First-principles data

Crystal & Symmetry & System & Functional & Defect's donor level, below the conduction-band bottom [eV] & Defect's acceptor level, above the valence-band top [eV] & Defect's deepest level, from the nearer band edge [eV] \\
\hline
Sr4Sn4O11 & P1 & interstitial Na & r2SCAN, against HSE06's band edges & 0.64 & 1.29 & 0.64 \\